crystal  symmetry  case  functional  lowest optical phonon at the zone centre (negative if imaginary) [cm⁻¹]
In3AlSb2As2  R3m  -1.2% biaxial strain in the (0001) plane  r²SCAN  29.35